DFT results

r2SCAN predicts that a lithium atom occupying a cobalt lattice site (LiCo) in Na$_{2}$CoSe$_{2}$ (Ibam) (1 in every 6 substituted) (remark: not the ground state) has a D(E) averaged from about 0.4 eV below to about 0.4 eV above E$_{F}$ of 0.325 states/eV per atom, a spin polarization around the Fermi energy of -40.75 %, a net magnetic moment of the simulation cell (spin only) of 15.99 μ_B and a largest single-site spin moment (m$_{max}$) of 2.447 μ_B.
BEEF-vdW gives a (100)-oriented surface of Hf$_{3}$Si$_{2}$ (P4/mbm) (17.4 Å thick film) a WF of 4.06 eV.
PBEsol predicts that Cd substituting for Zn in Mg5Zn (Pmmm) (1 in 12) has a cell parameter a of 3.120 Å, a length of lattice vector b of 3.143 Å, a c lattice constant of 12.83 Å, a mean distance between the dopant and its 12 nearest neighbours of 2.988 Å and a ΔV$_{atom}$/V$_{atom}$ of 0.509 %.
optPBE-vdW gives MgZr$_{3}$C$_{2}$ (P6$_{3}$/mmc) a D(E) averaged from about 0.4 eV below to about 0.4 eV above E$_{F}$ of 0.574 states/eV per atom.
PBEsol predicts that SrGa$_{6}$ (P4/nbm) has a calculated VBM–CBM gap of 0.00 eV.
rVV10+SOC predicts that the (001) surface of UTcC2 (Pnma) (11.0 Å film) has a D(E) averaged from about 0.2 eV below to about 0.2 eV above E$_{F}$ of 1.462 states/eV per atom.
mBEEF gives a sheet of monoclinic Nb₃ReSe₈ (Cm) (2-layer) (remark: doubtful: a missing or small moment may come from starting with too little spin, or none) a D(E) averaged from about 0.2 eV below to about 0.2 eV above E$_{F}$ of 0.554 states/eV per atom and a largest single-site spin moment (m$_{max}$) of 0.000 μ_B.
HSEsol gives a (010)-oriented surface of Hf$_{6}$CoPd$_{2}$ (Amm2) (6.9 Å thick film) a WF of 4.08 eV.
SevenNet-l3i5 (machine-learned potential) gives Ge substituting for O in Li2O (Fm-3m) (1 in 16) a ΔE$_{sub}$ of 9.01 eV.
SCAN gives a neutral tantalum vacancy defect (VTa) (next to 1 Nb and 7 W) in Ta$_{3}$NbW$_{8}$ (P3m1) (36-atom cell, chemical potentials of the pure elements) (remark: doubtful: it includes the strain energy of another functional's geometry) a defect formation energy of 4.24 eV.
HSE06 gives an indium atom occupying a silicon lattice site (InSi) in ε-FeSi-type nickel monosilicide (1 in every 16 substituted) a ΔE$_{sub}$ of 0.74 eV.
HSEsol gives a (110)-oriented film of Pd$_{5}$Sn (slab thickness ca. 9 Å, Miller indices {111} in the underlying cubic lattice, Ni substitution at the outermost Pd positions) a net magnetic moment μ of 0.43 μB per atom.
r2SCAN predicts that a zinc atom occupying an indium lattice site (ZnIn) (next to 4 Ag and 8 Ti) in Ti$_{4}$AgIn$_{3}$ (Fmmm) (1 in every 12 substituted) has a cell parameter a of 5.867 Å, a length of lattice vector b of 5.871 Å, a c lattice constant of 16.89 Å, a mean distance between the dopant and its 12 nearest neighbours of 2.891 Å and a ΔV$_{atom}$/V$_{atom}$ of -1.190 %.
PBEsol predicts that a (010)-oriented surface of ErSeO$_{3}$Cl (Pnma) (3.5 Å thick film) has a net magnetic moment μ of 0.50 μB per atom.
PBEsol predicts that Ag$_{5}$Al$_{2}$ (R$\bar{3}$m) has a D(E) averaged from about 0.2 eV below to about 0.2 eV above E$_{F}$ of 0.278 states/eV per atom.
r2SCAN gives Cu$_{2}$InSeS$_{2}$ (Cc) a ΔE$_{f}$ of -0.52 eV atom⁻¹.